First-principles data

Calculations on the AlInZn3O6(11-20) surface (space group #160) (AlInZn3O6 termination above AlInZn3O6) with r2SCAN yield a surface energy γ of 1.2 J/m².
With r2SCAN+rVV10, we obtain for the Hf3Cu2Tl2Se8(20-1) surface (space group #12) (Tl termination above Se) a surface energy γ of 0.3 J/m².
Calculations on the (001) surface of Nb5MoSn2 (space group P-4m2) (ending in half a plane of Mo over Nb2Sn) with r2SCAN yield a surface energy γ of 2.2 J/m².
Calculations on the (010) surface of CuC2N3 (space group Cmcm) (ending in N over 2 C) with r2SCAN+rVV10 yield a surface energy γ of 0.2 J/m².
Calculations on the CuBaAs(10-10) surface (space group #194) (a half-occupied layer of Ba termination above CuAs) with r2SCAN+rVV10 yield a surface energy γ of 1.1 J/m².
Calculations on the (10-10) surface of 4H-BaRuO3 (space group P63/mmc) (ending in half a plane of Ba2O2 over 2 O) with r2SCAN yield a surface energy γ of 1.0 J/m².
Calculations on the (111) surface of CrO (space group Cccm) (ending in O over 2 Cr) with r2SCAN+U yield a surface energy γ of 1.3 J/m².
With r2SCAN+rVV10, we obtain for the InMgBr3(101) surface (space group #62) (In termination above Br, In, 2 Br and Mg) a surface energy γ of 0.2 J/m².
Calculations on the Al8Cr4Tb(110) surface (space group #139) (a half-occupied layer of Cr termination above 2 Al) with r2SCAN yield a surface energy γ of 1.8 J/m².
With r2SCAN+rVV10, we obtain for the AlMg2AgTe4(101) surface (space group #121) (a half-occupied layer of Ag termination above Te) a surface energy γ of 0.5 J/m².
Calculations on the orthorhombic CrB(010) surface (Cr termination above B) with r2SCAN yield a surface energy γ of 2.9 J/m².
Calculations on the PtNb(101) surface (space group #51) (Nb termination above Pt) with r2SCAN yield a surface energy γ of 2.8 J/m².
With r2SCAN, we obtain for the antiperovskite AlY3C(210) surface (a half-occupied layer of YAl termination above Y2C) a surface energy γ of 1.6 J/m².
Calculations on the NbLaBa2O6(111) surface (space group #12) (O termination above O and O) with r2SCAN yield a surface energy γ of 0.8 J/m².
With r2SCAN, we obtain for the (103) surface of Ba2LuO4 (space group I4/mmm) (ending in half a plane of O over Ba) a surface energy γ of 0.6 J/m².
Calculations on the full-Heusler AlFeCo2(110) surface (AlFeCo2 termination above AlFeCo2) with r2SCAN yield a surface energy γ of 2.5 J/m².
With r2SCAN, we obtain for the (0001) surface of Sc5Sn3 (space group P63/mcm) (ending in half a plane of Sc over Sc3Sn3) a surface energy γ of 1.2 J/m².
Calculations on the PtY6Se5(010) surface (space group #12) (Se termination above Se and 2 Y) with r2SCAN yield a surface energy γ of 0.9 J/m².
Calculations on the LaPS(101) surface (space group #62) (La termination above LaS) with r2SCAN yield a surface energy γ of 0.6 J/m².
With r2SCAN+rVV10, we obtain for the LaSeCl(001) surface (space group #62) (Se termination above La) a surface energy γ of 0.7 J/m².
With r2SCAN+U, we obtain for the VCa2O3(10-12) surface (space group #164) (VCa2O3 termination above VCa2O3) a surface energy γ of 0.9 J/m².
With r2SCAN, we obtain for the TiHfO4(100) surface (space group #119) (TiHfO4 termination above TiHfO4) a surface energy γ of 0.9 J/m².
Calculations on the NbZrO4(100) surface (space group #12) (O termination above Nb, O and O) with r2SCAN yield a surface energy γ of 1.1 J/m².
With r2SCAN+U, we obtain for the MgMnC2O6(01-12) surface (space group #148) (a half-occupied layer of C2O2 termination above 2 O) a surface energy γ of 0.8 J/m².
Calculations on the Sn4As3(10-11) surface (space group #166) (As termination above Sn, Sn, As and Sn) with r2SCAN+rVV10 yield a surface energy γ of 0.6 J/m².
With r2SCAN, we obtain for the (114) surface of Y3ScIn12 (space group P4/mmm) (ending in Y3ScIn12 over Y3ScIn12) a surface energy γ of 0.7 J/m².
With r2SCAN+rVV10, we obtain for the CeKS2(10-14) surface (space group #166) (S termination above KCe) a surface energy γ of 0.5 J/m².
Calculations on the (10-10) surface of Ba12Cl5F19 (space group P-62m) (ending in F over Ba) with r2SCAN yield a surface energy γ of 0.6 J/m².
Calculations on the (010) surface of BaAg2TiS4 (space group I222) (ending in 2 S over BaAg2Ti) with r2SCAN yield a surface energy γ of 0.3 J/m².
Calculations on the Mo6NaCl13(100) surface (space group #2) (Na termination above Cl) with r2SCAN+U+rVV10 yield a surface energy γ of 0.1 J/m².
Calculations on the Ru2Si(100) surface (space group #12) (Ru termination above Si) with r2SCAN yield a surface energy γ of 2.8 J/m².
Calculations on the C4H6AgN3(110) surface (space group #122) (H termination above H, a half-occupied layer of C, H, N, C, H, CN, a half-occupied layer of C, NH, AgH and H) with r2SCAN+rVV10 yield a surface energy γ of 0.2 J/m².